[TASK] an O vacancy near the interface of Al2O3 on Al0.25Ga0.75N(0001), 0.8 Å into the amorphous Al2O3 from interface 1, the Ga face, (0001), of Al0.25Ga0.75N against Al2O3 (remark: one site in one model; shallow levels aren't counted; a nearby site is lower; a lower state of another sort isn't counted; a lower structure may be missing): stable charge with the Fermi level at the VBM of Al0.25Ga0.75N = 2 e, stable charge with the Fermi level at the CBM of Al0.25Ga0.75N = 0.00 e